Computed values

When CH3CH2O on Mo(110) at an initial Cp coverage of 2.3 nm⁻² (1.75 nm² surface supercell) is calculated with rev-vdW-DF2 (remark: this method missed its lab check on clean surfaces; the clean surface's cell may differ in width), the change in adsorption energy from the clean surface (positive if weaker) is 0.16 eV.